Simulation summary

We ran GLLB-SC on SrZnBiH (No. 156) and found that its average electron effective mass is 0.04 m₀.

When a neutral As-on-Mn antisite in RbMnAs (P4/nmm) (24-atom cell) is calculated with DFT-r2SCAN, the density of electronic states g(E) within roughly 0.4 eV on either side of the Fermi level is 0.287 states/eV per atom, the near-EF spin polarization is -6.71 %, the cell spin magnetic moment is 5.676 Bohr magnetons and the largest on-site spin moment is 3.889 Bohr magnetons.

When the (100) surface of Fe2Pd8Au (C2/m) (13.2 Å film) is calculated with HSE12, the net spin moment is 0.87 μ_B/atom.

We ran MACE-MPA-0 (machine-learned potential) on LaMn2B2 (No. 69) (remark: doubtful: it relaxed to a cell whose proportions differ from the given one's by over 8%) and found that its volume is 14.0 Å^3/atom.

We ran DFT-PBEsol on neutral Co on the Ni site in ZrCoNiZn (No. 216) (supercell size: 32 atoms, reference: pure elements) (remark: doubtful) and found that its formation enthalpy is 0.05 eV.

We ran DFT-HSE06 on Li2UBr6 (No. 12) and found that its theoretical energy band gap is 2.92 eV.

When a neutral Li interstitial in palladinite (palladium oxide) (32-atom supercell, O-rich conditions) is calculated with DFT-PBEsol, the formation enthalpy is -0.52 eV.

We ran DFT-r2SCAN on Co4PdPt5Ni2 (No. 1) and found that its theoretical energy band gap is 0.00 eV.

We ran DFT-HSE06 on the neutral La self-interstitial in La2Ag4ZnAl3 (No. 21) (30 atoms per supercell) and found that its density of electronic states g(E) within roughly 0.4 eV on either side of the Fermi level is 0.452 states/eV per atom.

We ran DFT-PBEsol on a slab model of the (11-20) surface of SrCuAs (with a thickness of about 8 Å, orientation given in the ordered crystal's own axes) and found that its theoretical direct band gap is 0.324 eV.

We ran BEEF-vdW on a Ti-on-vanadium substitution (5-fold site) in V4N3 (No. 139) (1 in every 20 substituted) and found that its density of electronic states g(E) within roughly 0.4 eV on either side of the Fermi level is 0.655 states/eV per atom.

We ran DFT-HSE06 on MgHg2SSe2 (No. 1) and found that its volume is 27.1 Å^3/atom.